Calculated properties

TaNb (P4/nmm), (101) surface by r2SCAN => surface energy 2.59 J m-2